* CH₃CH₂OH(ads) → CH₂CH₂OH(ads) + H(ads) on Rh(111) at a Cl precoverage of 6.0 nm⁻², slab cell with a surface area of 1.01 nm²: optB88-vdW//rev-vdW-DF2 (remark: the same calculation in rev-vdW-DF2 missed its lab check on clean surfaces' barriers) activation barrier relative to the adsorbed reactant 0.93 eV, ETS − E(separately adsorbed products) 0.51 eV, transition-state energy relative to that on the clean surface, both referenced to the gas phase 0.03 eV
* decomposition of chemisorbed or physisorbed CH₄ to surface-bound CH₃ and H on Co/Si-terminated CoSi(100): r²SCAN+rVV10//rev-vdW-DF2 (remark: the same calculation in rev-vdW-DF2 missed its lab check; the slab's lower magnetic state isn't used) activation barrier relative to the adsorbed reactant 0.67 eV, transition-state energy relative to the gas-phase reactant 0.38 eV
* dissociation of adsorbed O₂ into 2 adsorbed O atoms on Ru(101̄5): rev-vdW-DF2 (remark: this method missed its lab check; it probably has a faster way to split) activation barrier relative to the adsorbed reactant 0.00 eV, transition-state energy relative to the gas-phase reactant -2.82 eV
* decomposition of surface-bound Al(C₂H₅)I₂ to surface-bound AlI₂ and C₂H₅ on aluminum-terminated Al₃Ta(110): RPBE//rev-vdW-DF2 activation barrier relative to the adsorbed reactant 0.75 eV, transition-state energy relative to the gas-phase reactant -0.37 eV